Ti-doped Zn2SnO4 (P4122) with 6.25% of the Sn sites substituted (7.7×10²⁰ cm⁻³), periodic array of neutral dopants, at the undoped r2SCAN lattice, site symmetry 2 by r²SCAN (remark: not checked against measurements) -> mean nearest-neighbor distance of Ti 2.001 Å, shortest nearest-neighbor distance of Ti 1.877 Å, longest nearest-neighbor distance of Ti 2.130 Å, displacement of Ti from the lattice site 0.10 Å, mean nearest-neighbor distance of the replaced atom in the undoped host 2.076 Å